r2SCAN ΔSCF on r2SCAN+rVV10 geometries run on OH/4H-SiC(0001) (1 OH on every top-layer Si), N atom (in C6H18N3Ti; bonded to 2 C and Ti; one of 3 alike) of the adsorbed product of the step O-H* + Ti(NMe2)4 → O-Ti(NMe2)3* + HNMe2, coverage 1.02 × 10¹⁴ cm⁻² (remark: not checked against measurements; an idealized termination; the product may have lower forms) finished: N 1s binding energy shift relative to N bonded to 2 C and Ti in gas-phase TDMAT = -0.04 eV, initial-state part of the N 1s shift (relative to N bonded to 2 C and Ti in gaseous Ti(NMe2)4) = 0.98 eV, final-state (screening) part of the N 1s shift (relative to N bonded to 2 C and Ti in gaseous Ti(NMe2)4) = -1.02 eV
BEEF-vdW on rescaled rev-vdW-DF2 geometries run on Ru(10-11) with subsurface interstitial B, 1.5 B/nm², most stable site at a depth of 2.15–4.3 Å (remark: the same calculation in rev-vdW-DF2 missed its lab check on pure metals) finished: ΔE_abs for BH3(g) → B(abs) + 3/2 H2(g) (negative if exothermic) = -0.13 eV, energy referenced to boron adsorbed on the surface = 1.82 eV
PBEsol on rescaled r2SCAN geometries run on TiN (Fm-3m, No. 225), P interstitial, energetically most favorable site, P from gaseous P2 dislodges N and takes its place, 6 Ti and 2 N around P, host N moved off regular sites (remark: not checked against measurements; the small cell strains the interstitial, raising its energy) finished: energy of solution ΔE_sol (ZPE not included) = 7.20 eV, dissolution energy with r2SCAN zero-point correction = 7.26 eV
r2SCAN with half a core hole run on gallium zinc oxide (amorphous, 1 Ga per 2 Zn), O atom (neighbours Ga at 1.88 Å (which has 4 O), Ga at 1.88 Å (4 O), Zn at 1.95 Å (4 O)), no defects, quench #5, broadening = 1 eV, energy calibrated to expt. ZnO peak (remark: not checked against measurements; a learned potential made the glass) finished: peak absorption cross section at the oxygen K edge (1st peak out of 3) = 1.45 Mb, O K-edge XAS intensity at the top of peak 2 of 3 (as a cross section) = 0.88 Mb, O K-edge absorption cross section at the 3rd of 3 peaks = 0.65 Mb
optB88-vdW//rev-vdW-DF2 run on reaction CH3* → CH2* + H* on Si-terminated NiSi2(111) precovered with 3.5 CH3 per nm², 1.15 nm² surface supercell (remark: not checked against measurements) finished: reaction energy for separately adsorbed reactants and products = 0.89 eV
r2SCAN ΔSCF on r2SCAN+rVV10 geometries run on clean Co(0001) surface, surface Co atom (bonded to 9 Co, and to C and Al of the adsorbate; 0.1 Å above the adsorbate-free surface's top heavy atom) beside intact adsorbed AlMe2Cl, coverage 1.19 × 10¹⁴ cm⁻² (remark: its lab check passed, but had no case like this; partly dissociated, with a bond stretched by over 18%; its calibration, in a metal, may not carry over; at best metastable, as a reacted form is lower; about the mean of a spin-split line) finished: binding energy of the Co 2p3/2 photoemission line (zero at the Fermi level, calibrated using one measured line) = 778.40 eV
RPBE on r2SCAN geometries run on ScAl (Pm-3m), Al migration by the vacancy mechanism, self-diffusion (remark: not checked against measurements; the whole cell distorts, so it may depend on the cell's size; an upper bound; activation energies built on it missed their lab check) finished: migration energy for three-dimensional diffusion = 2.39 eV
r2SCAN + one-dimensional multiphonon theory with HSE06 coupling run on C (Fd-3m, No. 227), Zr on a lattice site, total magnetic moment 1 μB for q = +1 and 0 μB for q = 0 (remark: such values missed their lab check badly, and real capture can be far faster) finished: σ_p (direct multiphonon, 300 K, q = 0) = 1.1e-14 cm²
HSE06 run on θ-Al2O3 (C2/m, No. 12), Al vacancy, 4-fold O-coordinated Al site, mean distance 1.77 Å, total magnetic moment 3 μB for q = +2 and 2 μB for q = +1 (remark: the same atoms are lower as another defect; the spin is unsure; such values missed their lab check) finished: effective phonon energy ħΩ in charge state +2, along the +2/+1 configuration coordinate = 48 meV, lattice relaxation energy in charge state +1, starting from the relaxed structure of charge state +2 = 1.61 eV, dimensionless Huang–Rhys coupling constant S for the defect relaxing in charge state +1 from its charge +2 geometry = 27, effective phonon energy ħΩ in charge state +1, along the +2/+1 configuration coordinate = 53 meV, emission FWHM at 0 K for electron capture in charge state +2 = 0.78 eV
r²SCAN run on gallium zinc oxide (amorphous, 5 Ga per 1 Zn), O atom (bonded to 2 Ga and 1 Zn; 3.95 Å from the defect) at interstitial H (charge -1; as H on metal; nearest metals Ga at 1.5 Å, Zn at 2.1 Å, Ga at 2.5 Å, Ga at 2.8 Å and Ga at 2.9 Å) (remark: such values missed their lab check; a learned potential made the glass; usually not the lowest form at this charge) finished: ¹⁷O C_Q = 5.73 MHz, EFG asymmetry parameter η = 0.41
r2SCAN+rVV10 run on α-cristobalite SiO2(101) with 4.9 single silanols per nm², band of the skeletal bend at C bonded to three C and Ru (2 modes per cell) at the reacting site before the step O-Ru(EtCp)* + N2H4 → O-Ru(NHNH2)* + EtCpH (earlier: Ru(EtCp)(dmpd) binds at O-H and loses dmpd as Hdmpd; dmpd = 2,4-dimethylpentadienyl), 1.6 nm² cell (remark: such values missed their lab check in r2SCAN+rVV10) finished: harmonic frequency ω of the band's lowest-frequency mode = 600 cm⁻¹, maximum harmonic wavenumber among the band's modes = 630 cm⁻¹
rev-vdW-DF2 run on Si(100)-(2×1)-H phase with all dimers doubly occupied as H–Si–Si–H, band of the N-C stretch of CH3 bonded to N (one mode per cell) at the reacting site after the step Si-H* + Hf(NEtMe)4 → Si-NEtMe* + HfH(NEtMe)3, 1.2 nm² supercell (remark: the product may have lower forms) finished: average length of the bonds undergoing the stretching vibration = 1.461 Å